Calculated properties

Calculations on In_Sn-In_Sn in rutile SnO2 (charge 0, spin 1, about Cs symmetry, nucleus: Sn with 6 O at 2.01 to 2.13 Å, 2.13 Å from the atom with the most spin) with PBEsol on HSE06 geometries (remark: not a gapped ground state in this method; the isotropic part lacks core polarization) yield an isotropic ¹¹⁹Sn hyperfine coupling constant A_iso of 96.1 MHz and an anisotropic ¹¹⁹Sn hyperfine coupling constant b (A∥ = a + 2b) of 2.34 MHz.